Calculated properties

INbO6Tl2 (No. 160) by DFT-r2SCAN → enthalpy of formation -1.35 eV atom⁻¹
Ge3Nb2 (No. 139) by DFT-PBEsol → enthalpy of formation -0.28 eV atom⁻¹
Ti2Si3C5 (R3m) by DFT (LDA) (remark: doubtful: it includes the strain energy of another functional's geometry) → enthalpy of formation -0.14 eV atom⁻¹
Ir6Pb5Sn (No. 155) by DFT-r2SCAN → enthalpy of formation 0.12 eV atom⁻¹
CaPb2Te3 (No. 71) by PET-OMat-S (machine-learned potential) → enthalpy of formation -0.82 eV atom⁻¹
F6HfKTl (No. 149) by DFT-r2SCAN → enthalpy of formation -3.38 eV atom⁻¹
Co2MgNdP2 (No. 164) by SevenNet-l3i5 (machine-learned potential) → enthalpy of formation -0.82 eV atom⁻¹
RuTa2Zr (No. 99) by DFT-HSE06 → enthalpy of formation -0.35 eV atom⁻¹
Ti2WZn (No. 225) by vdW-DF2 → enthalpy of formation -0.06 eV atom⁻¹
Au6SnW (No. 123) by DFT-r2SCAN → enthalpy of formation 0.35 eV atom⁻¹
CuMg (No. 63) by DFT (LDA) → enthalpy of formation -0.05 eV atom⁻¹
AgCuGa2O4 (No. 187) by MACE-MPA-0 (machine-learned potential) → enthalpy of formation -1.42 eV atom⁻¹
chalcopyrite AgGaSe2 by MACE-MPA-0+D3(BJ) (machine-learned potential) → enthalpy of formation -0.44 eV atom⁻¹ [experiment: formation enthalpy -239.4 kJ/mol (298 K, EMF)]
AgMoRu (No. 107) by DFT-r2SCAN → enthalpy of formation 0.35 eV atom⁻¹
Cu6MoZn (No. 123) by AM05 (remark: doubtful: it includes the strain energy of another functional's geometry) → enthalpy of formation 0.19 eV atom⁻¹
CaMgO2Rh2 (No. 69) by DFT-r2SCAN → enthalpy of formation -1.16 eV atom⁻¹
ordered Zr0.5Ti0.5Sb (No. 166) by DFT-HSE06 (remark: doubtful: it includes the strain energy of another functional's geometry) → enthalpy of formation -0.50 eV atom⁻¹
Al2Au3Mg4Pd (No. 5) by LAK (remark: doubtful: it includes the strain energy of another functional's geometry) → enthalpy of formation -0.43 eV atom⁻¹
Al5PAsSb3 (Imm2) by DFT-r2SCAN → enthalpy of formation -0.39 eV atom⁻¹
Au2ScSn (No. 139) by TM (remark: doubtful: it includes the strain energy of another functional's geometry) → enthalpy of formation -0.59 eV atom⁻¹
HgILiSe (No. 160) by PBEsol+D3 → enthalpy of formation -0.79 eV atom⁻¹
CCuN2 (No. 14) by rVV10 → enthalpy of formation 0.28 eV atom⁻¹
BaCuLaSe3 (No. 63) by r²SCAN+D3(BJ) → enthalpy of formation -1.88 eV atom⁻¹
FeMg2 (No. 63) by DFT-HSE06 → enthalpy of formation 0.16 eV atom⁻¹
InZr3 (No. 223) by TPSS → enthalpy of formation -0.25 eV atom⁻¹
Mg3Nb2O8 (No. 12) by SCAN (remark: doubtful: it includes the strain energy of another functional's geometry) → enthalpy of formation -2.93 eV atom⁻¹
Ca2Pd2Ag (Immm) by SCAN+rVV10 (remark: doubtful: it includes the strain energy of another functional's geometry) → enthalpy of formation -0.62 eV atom⁻¹
BaS4W (No. 88) by DFT (LDA) → enthalpy of formation -1.11 eV atom⁻¹
AgCs2F3 (No. 71) by DFT-PBEsol → enthalpy of formation -2.01 eV atom⁻¹
ordered Zr0.25Ti0.75Sb0.5P0.5 (No. 156) by r²SCAN+SOC → enthalpy of formation -1.08 eV atom⁻¹
BiK2Li (No. 63) by SCAN → enthalpy of formation -0.50 eV atom⁻¹
PtSe6SnZr (No. 8) by DFT-r2SCAN (remark: doubtful: it includes the strain energy of another functional's geometry) → enthalpy of formation -0.79 eV atom⁻¹